| formula | symmetry | case | functional | remark | result |
|---|---|---|---|---|---|
| Pd segregant at the Ti-terminated Ir(111)/TiN(111) coincidence interface | - | one solute per 1.02 nm² of interface, lattice-matched at 16:13 surface cells with a 13.9° twist, mismatch strain of 0.8% and 0.8% taken up by TiN | RPBE | the same calculation in r2SCAN missed its lab check; an idealized interface, with no sites tried inside the TiN; the conductor would break within itself first | solute-induced change in the work of separation per solute atom in the Rice-Wang model, solute on the TiN side after fracture (negative = embrittling) -1.09 eV |
| amorphous mixed oxide of indium, gallium and zinc in the atomic proportions 3:2:1 | - | In atom (neighbours O at 2.03, 2.04, 2.17, 2.22, 2.33 and 2.48 Å; nearest metal In at 3.07 Å; 4.85 Å from the defect) at an O vacancy holding one H (charge 0; as H on metal; the missing O was bonded to 2 In, 1 Ga and 1 Zn; nearest metals Zn at 1.9 Å, Ga at 2.0 Å, In at 2.5 Å, In at 3.0 Å and In at 3.6 Å) | HSE06 on r2SCAN geometries | a learned potential made the glass; it may ionize in a larger cell; this form is never the stable one in HSE06 | atomic s spin population ρs in the PAW sphere 0.007 electrons; p contribution to the atom's net spin in its projector augmented-wave (PAW) sphere 0.001 electrons; on-site d spin population (PAW sphere) 0.000 electrons |
| 4H-silicon carbide | - | Be–O complex (Be_Si–O_i), polytype 4H, defect charge -2, Si position with 4-fold C coordination at 1.89-1.90 Å | r2SCAN | - | C Bader charge (one atom, 1.9 Å from the defect center) -2.72 e; C Bader charge (one atom, 2.0 Å from the defect center) -1.56 e; ⟨q_Bader⟩ over 2 C atoms at 2.2 Å from the defect centre -2.75 e; Si Bader charge (one atom, 2.6 Å from the defect center) 2.82 e; ⟨q_Bader⟩ over 2 Si atoms at 2.8 Å from the defect centre 2.72 e; ⟨q_Bader⟩ over 2 Si atoms at 3.0 Å from the defect centre 2.75 e |
| amorphous InGaZnO4 bearing 6.9 OH groups per square nanometer | - | Hf atom (in C4H12HfN2; bonded to 2 N, and to 3 O of the surface) of the adsorbed product of the step O-H* + O-Hf(NMe2)3* → (O)2Hf(NMe2)2* + HNMe2 (earlier: Hf(NMe2)4 binds at O-H and loses NMe2 as HNMe2), coverage = 0.86/nm2 | r2SCAN on r2SCAN+rVV10 geometries | one small patch, and a learned potential made the glass; the surface is metastable, as it has a lower form; the product may have lower forms | ground-state Bader charge of Hf 2.48 e; Bader charge on Hf in the core-hole state, including the charge of the hole 2.56 e; adsorbate Bader electron gain in the core-hole state (overstates charge transfer) 0.55 |
| NbOI2-type HfOI2 monolayer | - | energy-minimized from a polar starting model | r2SCAN+rVV10 | not checked against measurements; it has no polar well | calculated Eg 1.5 eV |
| pristine (111) facet of Ir | - | ordered monolayer of the phosphonic acid C12H11O3P (R-PO(OH)2 → RPO3H* + ½ H2, R = biphenyl-4-yl) | BEEF-vdW on rev-vdW-DF2 geometries | this kind of calculation missed its lab check | surface coverage that minimizes the energy per molecule (out of 3.93, 4.49 and 5.24) 3.93 molecules/nm² |
| alpha-aluminum oxide | - | Ga–Hf complex (Ga_Al–Hf_Al), charge 0, spin 1/2, about C3 symmetry, nucleus: Ga with 3 O at 1.87 Å, part of the defect and with the most spin | r2SCAN on HSE06 geometries | this charge is never the stable one; the isotropic part lacks core polarization; in a test radical the isotropic part was over 25% off the all-electron value | ⁶⁹Ga isotropic hyperfine coupling 3931 MHz; dipolar hyperfine coupling T(⁶⁹Ga) (A∥ = A_iso + 2T) 73.1 MHz |
| polar o-HfO2 co-doped on the cation sublattice with La (6.25%) and V (6.25%) | - | zero stress, single Hf28La2V2O64 SQS, single domain, axis 1 ∥ long axis, axis 3 ∥ P (fluorite reference) | PBEsol | not checked against measurements; functionals disagree widely | d33,f of a substrate-clamped film along the c axis -3.80 pm/V |
| amorphous mixed oxide of indium, gallium and zinc in the atomic proportions 2:1:3 | - | Zn atom (bonded to 4 O at 1.86 to 2.05 Å), melt-quench model no. 4, without defects | r2SCAN with semicore states | such values missed their lab check; a learned potential made the glass | zinc-67 quadrupolar coupling C_Q 27.0 MHz |
| the aqueous oxidation of the Ge-Si bond of Ge(OH)F2-SiH3 (a cluster model of SiGe) by HO2⁻ | - | 3 further explicit waters, etchant at 1 mol/L, an alternative to the lowest path found, multistep oxidation | r2SCAN-D4/SMD//B3LYP-D4 | this method missed its lab check; rough, as a constrained structure stands in for a saddle; ωB97M-V's barriers for Ge and SiGe are far above those from measured etch rates | activation free energy at 25 °C (largest rise from the reactants or any earlier minimum) 37.3 kJ mol⁻¹ |
| sublimation 1/2 Ca2(C9H21N2O)2(hmds)2(s) → CaC15H39N3OSi2(g) (C9H21N2O has SMILES CCC([O-])(CN(C)C)CN(C)C) | - | molecular crystal, space group Pbca, 4 formula units per primitive cell, hypothetical packing copied from the Sr analogue | PBE0-D4//rev-vdW-DF2 | the same calculation in rev-vdW-DF2 missed its lab check on differences between like compounds | static sublimation energy without vibrational contributions 200.1 kJ mol⁻¹; estimated sublimation enthalpy ΔH_sub at 298 K (static ΔE_sub − 2RT) 195.2 kJ mol⁻¹ |
| clean InN(000-1)-(2×2) surface with In adatoms | - | reaction H2(g) → H* + H* (dissociative adsorption; H goes to the N rest atom and H to the In adatom) at an adatom and the nearest rest atom (bare In and bare N), 1.30 nm² slab cell | r2SCAN+rVV10 | - | ZPE contribution to the surface reaction barrier Ea, referenced to the adsorbed reactant -0.02 eV; change in the transition-state energy on including ZPE, versus separated reactants 0.06 eV; change in zero-point energy on adsorption, before reaction 0.08 eV; change in zero-point energy from the separated reactants to the product 0.21 eV |
| short-circuited TiN(111)/Al0.67Sc0.33N(0001)/TiN(111) capacitor with a wurtzite film and Ti-terminated electrodes | - | 8 cation planes thick, ordered alloy with zigzag chains of the rarer cation, rock-salt TiN strained to fit the film, abrupt single-domain model, with Nb in place of the metal of the electrode's first plane at its top interface, polarized toward the top interface, planes counted from the interface that the polarization points away from | r2SCAN+rVV10 | not checked against measurements; the electrode is strained by up to 5.6% | average Bader charge of the cations in cation plane 1 2.14 e; average Bader charge of the cations in cation plane 2 2.23 e; average Bader charge of the cations in cation plane 3 2.23 e; average Bader charge of the cations in cation plane 4 2.23 e; average Bader charge of the cations in cation plane 5 2.23 e; average Bader charge of the cations in cation plane 6 2.23 e |
| H2O* → OH* + H* on Mo(110) precovered with 1.8 CH2CHCHCH2/nm² | - | simulation cell of 1.12 nm² in the surface plane | optB88-vdW//rev-vdW-DF2 | the same calculation in rev-vdW-DF2 missed its lab check on clean surfaces' barriers; the layer has a lower arrangement that the search missed | activation energy (Ea) relative to the adsorbed reactant state 0.36 eV; reverse reaction barrier with respect to separately adsorbed products 1.87 eV; TS energy shift, covered minus clean surface, gas-referenced 0.04 eV |
| layered hexagonal GaN co-doped with 8.33 cat% Mg and 8.33 cat% Ti, held flat | - | in-plane lattice fixed to that of wurtzite (0001) at 0% biaxial strain, one Ga40Mg4Ti4N48 special quasirandom structure | r2SCAN+rVV10 | - | effective coordination number of Ga 3.1; average bond distance of Ga to its bonded neighbors 1.855 Å; effective coordination number of Mg 3.4; average bond distance of Mg to its bonded neighbors 1.961 Å; effective coordination number of Ti 3.6; average bond distance of Ti to its bonded neighbors 1.895 Å |
| carbon | Fd-3m | S–vacancy pair (S_C–V_C), total magnetization (μB): 1 for q = -1, 0 for q = -2 | HSE06 | - | configuration-coordinate difference ΔQ between the q = -1 and q = -2 equilibrium geometries 0.45 amu^½ Å; peak atomic displacement for the -1/-2 charge-state pair 0.04 Å |